When the gas-phase ligand exchange IrHF5 + AlH3 → IrH2F4 + AlH2F is calculated with CCSD(T)//ωB97X-D3(BJ) (remark: not checked against measurements; a species has a lower, rearranged form; strong spin-orbit coupling is left out), the enthalpy change from reactants to products at 298 K is -353.7 kJ/mol.

When the gas-phase oxidative addition W(CO)5 + GeH4 → WH(GeH3)(CO)5 is calculated with PW6B95-D3(BJ)//ωB97X-D3(BJ) (remark: the same calculation in ωB97M-V missed its lab check on transition metals' reaction enthalpies; a species has a lower, rearranged form), the enthalpy change from reactants to products at 298 K is -56.4 kJ/mol.

When the gas-phase reaction of Rh(C2H4)2(acac) with SiH2Cl2 to give RhH(SiHCl2)(C2H4)2(acac) (acac: acetylacetonate) is calculated with PBE0-D3(BJ)//ωB97X-D3(BJ) (remark: the same calculation in ωB97M-V missed its lab check on transition metals' reaction enthalpies; a species has a lower, rearranged form), the enthalpy change from reactants to products at 298 K is -29.5 kJ/mol.

When the gas-phase ligand exchange HfF4 + SnCl4 → HfClF3 + SnCl3F is calculated with CCSD(T)//ωB97X-D3(BJ) (remark: not checked against measurements), the enthalpy change from reactants to products at 298 K is 52.5 kJ/mol.

When the gas-phase protolysis Sn(NH2)Cl3 + NH3 → Sn(NH2)2Cl2 + HCl is calculated with CCSD(T)//ωB97X-D3(BJ), the enthalpy change from reactants to products at 298 K is 64.2 kJ/mol.

We ran PW6B95-D3(BJ)//ωB97X-D3(BJ) on the gas-phase silylation NbH3Cp2 + SiH4 → NbH3(SiH3)Cp + CpH (remark: not checked against measurements) and found that its enthalpy change from reactants to products at 298 K is 279.1 kJ/mol.

We ran CCSD(T)//ωB97X-D3(BJ) on the reaction Si(CH3)3(N(CH3)2)(g) + HBr(g) → SiBr(CH3)2(N(CH3)2)(g) + CH4(g) and found that its enthalpy change from reactants to products at 298 K is -120.1 kJ/mol.

We ran r2SCAN-D4//ωB97X-D3(BJ) on the gas-phase silylation Hf(N(CH3)2)3Cp + SiH4 → Hf(N(CH3)2)2(SiH3)Cp + HN(CH3)2 (remark: not checked against measurements) and found that its enthalpy change from reactants to products at 298 K is 73.9 kJ/mol.

We ran PW6B95-D3(BJ)//ωB97X-D3(BJ) on the formation of PtH(CH3O)(CH3)2(CO) from Pt(CH3)2(CO) and CH3OH by gas-phase oxidative addition (remark: the same calculation in ωB97M-V missed its lab check on transition metals' reaction enthalpies; a species has a lower, rearranged form; the path may end in a higher isomer of the product) and found that its enthalpy change from reactants to products at 298 K is 55.9 kJ/mol.

We ran PBE0-D3(BJ)//ωB97X-D3(BJ) on the homogeneous gas-phase ligand exchange Sc(N(CH3)2)3 + SiH2Cl2 → Sc(N(CH3)2)2Cl + SiH2ClN(CH3)2 (remark: not checked against measurements) and found that its enthalpy change from reactants to products at 298 K is -107.4 kJ/mol.

When the exchange reaction Hf(CH3O)(CH3)3(g) + Al(CH3)3(g) → Hf(CH3)4(g) + Al(CH3O)(CH3)2(g) is calculated with PW6B95-D3(BJ)//ωB97X-D3(BJ) (remark: not checked against measurements), the enthalpy change from reactants to products at 298 K is 53.1 kJ/mol.

We ran PBE0-D3(BJ)//ωB97X-D3(BJ) on the exchange reaction NbBr5(g) + SiH2I2(g) → NbBr4I(g) + SiH2BrI(g) (remark: not checked against measurements) and found that its enthalpy change from reactants to products at 298 K is -2.1 kJ/mol.